Computed values

Crystal & System & Theory & Remark & Quadrupole coupling C_Q of ¹⁷O [MHz] & Field-gradient asymmetry η \\
\hline
amorphous InGaZnO4 of low density (5.53 g/cm³) & O atom (bonded to 1 Ga and 2 Zn; 2.64 Å from the defect) at an O vacancy (charge +2; the missing O was bonded to 1 In, 1 Ga and 2 Zn; nearest metals Ga at 2.4 Å, In at 2.5 Å, Zn at 2.5 Å, Zn at 2.8 Å and Ga at 3.2 Å) & r²SCAN & such values missed their lab check; a learned potential made the glass & 5.23 & 0.08 \\